Formula; Space group; Case; Method; Specific surface energy [J m⁻²]
orthorhombic magnesium germanium nitride; Pna2₁; (010) facet, 16.6 Å film; GGA-PBE; 1.62